First-principles data

* bare Cu(111) slab, full inhibitor layer of FC6H4NH2 (bound by FC6H4NH2 → C6H5NF* + ½ H2), 1.48 nm² cell, 5.4 molecules per nm²: r²SCAN+rVV10 (remark: the full layer is unfavourable at 200 °C and 100 Pa) widest opening diameter with the most weakly bound molecule removed 2.0 Å, fraction of the surface shadowed by the molecules' van der Waals spheres 1, maximum pinhole diameter 0.0 Å, average height of each molecule's highest atom above the surface 6.5 Å